* amorphous InGaZnO4 with a low mass density of 5.53 g cm⁻³, O atom (neighbours Ga at 1.84 Å (which has 4 O), Zn at 2.05 Å (4 O), Zn at 2.14 Å (4 O), Zn at 2.21 Å (5 O)), sample 5, generated by quenching, no defect introduced: HSE06 ΔSCF on r2SCAN geometries (remark: not checked against measurements; a learned potential made the glass) O 1s core-level binding energy shift relative to the O average in the defect-free film -0.05 eV